When Fe5Co4Pd (P4/m) is calculated with r2SCAN, the length of lattice vector a is 6.443 Å, the c-axis lattice parameter is 2.878 Å, the volumetric mass density is 8.638 g/cm^3, the average nearest-neighbor distance is 2.454 Å and the shortest interatomic distance d_min is 2.432 Å.
When a (110)-oriented surface of Cs2ScAgF6 (Fm-3m) (film thickness 6.3 Å) is calculated with HSE06, the calculated band gap Eg is 5.03 eV.
We ran r2SCAN+rVV10 on a Zn substitutional on In (ZnIn) in BaInCrF6 (P3m1) (sublattice concentration 1/6) and found that its net spin magnetisation per cell is 19 μB and its largest on-site spin moment is 2.536 μB.
When a 2D sheet of InSbSe3 is calculated with mTASK (remark: doubtful), the ionization potential is 5.38 eV.
We ran HSE06 on the (110) surface of Zr3ZnO (Cmcm) (9.7 Å film) and found that its E_vac − EF is 3.38 eV.
When Rb2AgCuBr4Cl2 (I4/mmm) is calculated with PBEsol, the length of lattice vector a is 7.337 Å and the c-axis lattice parameter is 10.15 Å.
We ran LDA on the (11-20) surface of Ca4N2ClI (R-3m) (3.7 Å film) and found that its ionization potential is 2.93 eV.
When a Sn substitutional on Sb (SnSb) in Hf6InSb (Pm-3) (sublattice concentration 1/4) is calculated with AM05 (remark: doubtful: it includes the strain energy of another functional's geometry), the substitutional energy is 0.15 eV.
When a (101)-oriented surface of Sr2Pd (I4/mcm) (film thickness 12.7 Å) is calculated with r2SCAN, the E_vac − EF is 2.58 eV.
We ran PBEsol on Mg2InBi (P4/mmm) and found that its density of states within about 0.4 eV of the Fermi energy is 0.390 states/eV per atom.
We ran r2SCAN on Zn3CoTe4O12 (P-1) and found that its V/N is 12.2 Å³/atom.
We ran PBEsol on Au2SnSb2 (R-3m) and found that its enthalpy of formation is -0.08 eV per atom.
We ran r2SCAN on a Co substitutional on Rh (CoRh) in Mn3RhN (P-4m2) (sublattice concentration 1/8) and found that its substitutional energy is 1.28 eV.
We ran SCAN+rVV10 on a Sb substitutional on W (SbW) (site 2 of 3) in TaW3N4 (Pmm2) (sublattice concentration 1/12) (remark: doubtful: it includes the strain energy of another functional's geometry) and found that its substitutional energy is 3.18 eV.
When Rh6Ni5 (P-1) is calculated with HSE06, the calculated band gap Eg is 0.00 eV.
We ran HSEsol on the (10-11) surface of Ta6NbCo6 (R-3m) (4.2 Å film) (remark: doubtful: it includes the strain energy of another functional's geometry) and found that its surface energy γ is 2.81 J/m^2.
We ran r2SCAN on a (010)-oriented surface of In2B2As3Sb (Cm) (film thickness 3.7 Å) and found that its ionization potential is 5.10 eV.
We ran r2SCAN on a (010)-oriented surface of NiIn2 (Fddd) (film thickness 7.0 Å) and found that its density of states within about 0.2 eV of the Fermi energy is 0.536 states/eV per atom.
We ran SevenNet-l3i5 (machine-learned potential) on neutral Al on the Au site (AlAu) (next to 4 Al, 6 Au, 3 Mg and 1 Sc) in MgScAu4Al2 (R-3m) (32-atom supercell, referenced to the pure elements) and found that its ΔEf is 0.53 eV.
When a Sb substitutional on Ti (SbTi) in cesium hexafluorotitanate (Fm-3m) (sublattice concentration 1/4) is calculated with r2SCAN (remark: doubtful), the substitutional energy is 7.43 eV.
When ZrSe2I2 (P-1) is calculated with vdW-DF, the conduction-band effective mass is 1.67 m_0.
When LaAuCuPt (Cmc21) is calculated with r2SCAN, the V/N is 20.1 Å³/atom.
When a (11-20)-oriented surface of ordered Li3As0.5Sb0.5 (P-6m2) (film thickness 11.2 Å) is calculated with SevenNet-0 (machine-learned potential), the surface energy γ is 0.47 J/m^2.
We ran HSE06 on MnFeB8 (P2/m) and found that its B0 is 292 GPa.
When FeTi2Si2 (P4/mbm) is calculated with PBEsol, the polycrystalline transverse sound velocity is 4.662 km/s and the Debye characteristic temperature from elastic data is 646.0 K.
When the (100) surface of LaCu2GaSn (P4/nmm) (4.4 Å film) is calculated with PBEsol, the density of states within about 0.2 eV of the Fermi energy is 0.824 states/eV per atom.
We ran rev-vdW-DF2 on a neutral Zr vacancy (next to 4 C and 2 N) in HfZr3CN3 (P4mm) (32-atom cell, from the pure elements) (remark: doubtful: it includes the strain energy of another functional's geometry) and found that its ΔEf is 5.85 eV.
When a Hf substitutional on Ta (HfTa) in K3Ta2BiO9 (P-3m1) (sublattice concentration 1/4) is calculated with LAK (remark: doubtful: the moment doesn't fit the electron count, so bands are partly filled on this k-mesh), the net spin magnetisation per cell is 0.507 μB and the largest on-site spin moment is 0.069 μB.
We ran LDA on Sn2GeSi4C3 (Cm) (remark: doubtful: it includes the strain energy of another functional's geometry) and found that its E_mix (ref. Sn3Si4C3 and Ge3Si4C3, both Cm) is -14.07 meV/atom.
We ran PBEsol on Rb2Cd2OSe2 (C2/m) (remark: without LO-TO splitting) and found that its highest-frequency Γ mode without LO–TO splitting is 562 1/cm.
We ran PET-OMat-S (machine-learned potential) on a (100)-oriented surface of CoPt (P4/nmm) (film thickness 10.7 Å) and found that its surface energy γ is 2.17 J/m^2.
We ran AM05 on TaFe4Cd (F-43m) and found that its density of states within about 0.4 eV of the Fermi energy is 0.807 states/eV per atom, its DOS spin polarization near EF is -5.72 % and its largest on-site spin moment is 1.616 μB.